Calculated properties

formula & symmetry & case & method & remark & ΔE$_{sub}$ [eV] \\
\hline
Cd$_5$Pb$_3$S$_6$Te$_2$ & Cm & As incorporated on the S sublattice ($\mathrm{As_{S}}$) (site 2 of 6), 1/12 substitution & rev-vdW-DF2 & doubtful: it includes the strain energy of another functional's geometry & 2.06 \\
cesium strontium tin sulfide (Cs$_2$SrSn$_2$S$_4$) & C2/m & Al incorporated on the Sn sublattice ($\mathrm{Al_{Sn}}$), 1/6 substitution & DFT (r2SCAN) & doubtful & -0.56 \\
Ba3Cu2Fe2O5Se2 & Fmmm & Mg substituting for Cu, 1 in 4 & DFT-PBEsol & not the ground state; doubtful: it relaxed to a cell whose proportions differ from the given one's by over 8% & -1.44 \\
TiCaGeO$_5$ & C2/c & Ta incorporated on the Ti sublattice ($\mathrm{Ta_{Ti}}$), 1/4 substitution & r2SCAN+D3(BJ)-ATM & doubtful: it includes the strain energy of another functional's geometry & 1.21 \\